Simulation summary

According to r2SCAN meta-GGA, an O atom (bonded to 4 Ga at 1.84 to 2.25 Å) in amorphous Ga2O3 (defect-free, quenched sample 2) (remark: such values missed their lab check; a learned potential made the glass) has a nuclear quadrupole coupling constant C_Q of ¹⁷O of 4.39 MHz and a η_Q of 0.87.
According to r2SCAN meta-GGA, an O atom (bonded to 2 In and 1 Ga; 3.77 Å from the defect) at an O vacancy (charge 0; the missing O was bonded to 2 In and 1 Ga; nearest metals Ga at 1.8 Å, In at 1.8 Å, In at 2.7 Å, Ga at 2.9 Å and Zn at 3.3 Å) in low-density non-crystalline InGaZnO4 (mass density 5.53 g/cm³) (remark: such values missed their lab check; a learned potential made the glass) has a nuclear quadrupole coupling constant C_Q of ¹⁷O of 3.79 MHz and a η_Q of 0.11.
At the HSE06 on r2SCAN geometries level, an O atom (bonded to 1 In, 1 Ga and 2 Zn at 1.89 to 2.24 Å) in amorphous 1:3:2 indium-gallium-zinc oxide (pristine structure from quench run 3) (remark: such values missed their lab check; a learned potential made the glass) shows a nuclear quadrupole coupling constant C_Q of ¹⁷O of -2.46 MHz.
At the r2SCAN meta-GGA level, an O atom (bonded to 3 In; 3.23 Å from the defect) at interstitial H (charge -1; as a hydroxyl; nearest metals Zn at 2.4 Å, Ga at 2.9 Å, In at 2.9 Å, In at 2.9 Å and In at 3.0 Å) in amorphous 2:1:1 indium-gallium-zinc oxide (remark: such values missed their lab check; a learned potential made the glass; it may ionize in a larger cell; metals trap two of the electrons, and in HSE06 such forms are almost never as stable as charge +1; the sign means little, as η is near 1) shows a nuclear quadrupole coupling constant C_Q of ¹⁷O of 4.43 MHz and a η_Q of 0.92.
At the LAK on r2SCAN geometries level, an O atom (bonded to 1 In and 2 Ga; 3.71 Å from the defect) at an O vacancy holding two H (charge +2; as one H on metal and a hydroxyl; the missing O was bonded to 1 In and 2 Ga; nearest metals In at 2.0 Å, Ga at 2.2 Å, Ga at 2.2 Å, Ga at 3.2 Å and In at 3.3 Å) in In-Ga-O in the amorphous phase (In:Ga at. ratio 1:1) (remark: such values missed their lab check; a learned potential made the glass; the structure isn't a minimum in HSE06) shows a nuclear quadrupole coupling constant C_Q of ¹⁷O of 3.74 MHz.
According to r2SCAN meta-GGA, an O atom (bonded to 2 In and 2 Zn at 1.94 to 2.22 Å) in amorphous 5:1:3 indium-gallium-zinc oxide (pristine structure from quench run 2) (remark: such values missed their lab check; a learned potential made the glass) has a nuclear quadrupole coupling constant C_Q of ¹⁷O of 3.02 MHz and a η_Q of 0.47.
According to LAK on r2SCAN geometries, an O atom (bonded to 2 In and 1 Ga; 3.37 Å from the defect) at interstitial H (charge -1; as a hydroxyl; nearest metals Ga at 2.4 Å, In at 2.5 Å, Ga at 3.0 Å, In at 3.3 Å and Ga at 3.3 Å) in amorphous 1:2:1 indium-gallium-zinc oxide (remark: such values missed their lab check; a learned potential made the glass; metals trap two of the electrons, and in HSE06 such forms are almost never as stable as charge +1; includes a lasting rearrangement of the glass) has a nuclear quadrupole coupling constant C_Q of ¹⁷O of 5.03 MHz.
At the LAK on r2SCAN geometries level, an O atom (bonded to 1 In and 4 Zn at 1.98 to 2.29 Å) in In-Zn-O in the amorphous phase (In:Zn at. ratio 1:3) (pristine structure from quench run 2) (remark: such values missed their lab check; a learned potential made the glass) shows a nuclear quadrupole coupling constant C_Q of ¹⁷O of -1.58 MHz.
At the HSE06 on r2SCAN geometries level, an O atom (of a hydroxyl; neighbours In at 2.24 Å (which has 6 O), In at 2.27 Å (6 O), In at 2.33 Å (6 O); H at 1.007 Å; 1.01 Å from the defect) at interstitial H (charge +1; as a hydroxyl; nearest metals Zn at 2.2 Å, In at 2.5 Å, In at 2.5 Å, Zn at 2.7 Å and In at 2.8 Å) in amorphous In-Zn oxide (In:Zn = 5:1) (remark: such values missed their lab check; a learned potential made the glass; the sign means little, as η is near 1) shows a nuclear quadrupole coupling constant C_Q of ¹⁷O of 4.43 MHz and a η_Q of 0.86.
At the LAK on r2SCAN geometries level, an O atom (bonded to 2 In and 1 Zn; 2.99 Å from the defect) at an O vacancy holding one H (charge -1; as H on metal; the missing O was bonded to 1 In, 1 Ga and 2 Zn; nearest metals In at 1.4 Å, In at 2.1 Å, In at 2.1 Å, Zn at 3.0 Å and Ga at 3.4 Å) in amorphous In-Ga-Zn oxide (In:Ga:Zn = 4:2:3) (remark: such values missed their lab check; a learned potential made the glass; metals trap two of the electrons, and in HSE06 such forms are almost never as stable as charge +1) shows a nuclear quadrupole coupling constant C_Q of ¹⁷O of 5.83 MHz.
At the r2SCAN meta-GGA level, an O atom (bonded to 1 Ga and 3 Zn; 4.00 Å from the defect) at an O vacancy (charge 0; the missing O was bonded to 2 Ga and 1 Zn; nearest metals Zn at 1.6 Å, Ga at 1.6 Å, Ga at 2.7 Å, Zn at 3.7 Å and Ga at 3.7 Å) in Ga-Zn-O in the amorphous phase (Ga:Zn at. ratio 1:1) (remark: such values missed their lab check; a learned potential made the glass) shows a nuclear quadrupole coupling constant C_Q of ¹⁷O of -4.55 MHz and a η_Q of 0.21.
According to HSE06 on r2SCAN geometries, an O atom (bonded to 2 In and 1 Ga at 1.82 to 2.15 Å) in In-Ga-O in the amorphous phase (In:Ga at. ratio 3:1) (pristine structure from quench run 3) (remark: such values missed their lab check; a learned potential made the glass) has a nuclear quadrupole coupling constant C_Q of ¹⁷O of 5.74 MHz.